AB-type thermal ALD process for Ir on Ir(211) (A = Ir(cod)Cp, B = N2H4), doses: 10 Pa for 2 s then 100 Pa for 10 s, with 5 s purges, cod: 1,5-cyclooctadiene; a mean-field microkinetic model on RPBE//rev-vdW-DF2 (worse than guessing on published processes) (remark: this model missed its lab check; every site acts as a step edge in the model; the precursor already loosens a ligand as it lands; the model has no sink for the precursor's carbon, so any that stays limits growth; no sign that the precursor is stable); maximum ALD window temperature in a 50–400 °C scan 400 °C
thermal atomic layer deposition of nickel on Ni(111) from allyl(cyclopentadienyl)nickel, then CH3CH2I, then H2, doses: 10 Pa for 2 s then 100 Pa for 10 s then 100 Pa for 10 s, with 5 s purges; a mean-field microkinetic model on r2SCAN+rVV10//rev-vdW-DF2 (worse than guessing on published processes) (remark: this model missed its lab check; the model has no sink for the precursor's carbon, so any that stays limits growth; no sign that the precursor is stable); maximum ALD window temperature in a 50–400 °C scan 400 °C
thermal ALD of Ru on Ru(10-11) from Ru(acac)2(CO)2, then O3, doses: 10 Pa for 2 s then 100 Pa for 10 s, with 5 s purges, acac: acetylacetonate; a mean-field microkinetic model on optB88-vdW//rev-vdW-DF2 (worse than guessing on published processes) (remark: this model missed its lab check; the precursor already loosens a ligand as it lands; the model has no sink for the precursor's carbon, so any that stays limits growth; no sign that the precursor is stable; saturation is unsure, as dense layers rebuild the surface); maximum ALD window temperature in a 50–400 °C scan 400 °C